Calculated properties

Within r2SCAN+rVV10, a surface Pt atom (bonded to 9 Pt, and to C of the adsorbate; 1.0 Å below the adsorbate-free surface's top heavy atom; one of 2 alike) beside the adsorbed product of the step Ru(dmbd)(CO)3 → C9H9O3Ru* + H* (Ru(dmbd)(CO)3 dissociates at a C-H bond of one of the diene's methyls; dmbd = 2,3-dimethylbutadiene) on Pt(111), with a quarter layer of O in fcc hollows (2×2) (coverage 0.94 per nm²) (remark: the program warned about the relaxation's electronic state; the product may have lower forms) is found to have a Pt-Pt bond length (min) of 2.78 Å, a longest Pt–Pt bond of 2.96 Å and a r(Pt_surf–C_ads) of 2.02 Å.